According to LAK, Al3 Ir1 Ru4 Ti2 (space group No. 99) (remark: doubtful: it includes the strain energy of another functional's geometry) has a formation energy of -0.91 eV/atom. According to PBE, Hf2CoRu3Si4 (space group C222) has a formation energy of -0.72 eV/atom.